harmonic transition-state theory on RPBE//rev-vdW-DF2 predicts that Al(C2H5)2I* dissociation to Al(C2H5)2* + I* on the (110) face of the γ phase of TiAl, Al-terminated (remark: no saddle was found on the path; a reactant or product has no intact minimum; further bonds break past the saddle) has a reactive sticking coefficient at 300 °C (log10) of -2.7.
r2SCAN+rVV10//rev-vdW-DF2 gives the reaction CH3N(CH3)CH2CN(CH3)CH3* → CH3N(CH2)CH2CN(CH3)CH3* + H* on Ni(111) (remark: the same calculation in rev-vdW-DF2 missed its lab check) a transition-state energy relative to the adsorbed reactant of 0.81 eV.